crystal	case	method	remark	result
non-crystalline InGaZnO4	Zn atom (bonded to 5 O; 3.92 Å from the defect) at interstitial H (charge -1; as H on metal; nearest metals Zn at 1.8 Å, Ga at 1.8 Å, In at 2.1 Å, In at 2.7 Å and Zn at 3.1 Å)	LAK on r²SCAN geometries	such values missed their lab check; a learned potential made the glass; usually not the lowest form at this charge	electric quadrupole interaction constant C_Q(⁶⁷Zn) 29.5 MHz
bare (001) surface of C54-TiSi2	surface Si atom (bonded to 4 Ti and 2 Si, and to Mg of the adsorbate; level with the adsorbate-free surface's top heavy atom; one of 2 alike) beside intact adsorbed MgCp2, adsorbate coverage of 0.64 per nm²	PBEsol ΔSCF on r²SCAN+rVV10 geometries	its lab check passed, but had no case like this; the thin slab distorts; the surface is metastable, as it has a lower form; partly dissociated, with a bond stretched by over 18%	Si 2p3/2 BE (vs. EF, one-point calibration to experiment) 99.30 eV; XPS chemical shift of Si 2p3/2 from the substrate component 0.15 eV
freestanding (001)-oriented ZrO2 thin film 6 cation layers thick, cut from the ferroelectric orthorhombic Pca2_1 phase	c-axis polarization, per 27 Å² cell: 1 extra OH⁻ on the positive side, 1 extra H⁺ on the negative side	LDA on r²SCAN+rVV10 geometries	not checked against measurements; sensitive to the arrangement of H	ΔE_vac (P+ surface minus P− surface) -0.01 eV
bare Mo(110) surface	surface Mo atom (bonded to 10 Mo, and to C of the adsorbate; 0.2 Å above the adsorbate-free surface's top heavy atom) beside reacted thiophene (rearranged), adsorbate coverage of 0.89 per nm²	RPBE ΔSCF on r²SCAN+rVV10 geometries	its lab check passed, but had no case like this; other products may be lower	Mo 3d5/2 BE (vs. EF, one-point calibration to experiment) 227.84 eV; XPS chemical shift of Mo 3d5/2 from the substrate component -0.06 eV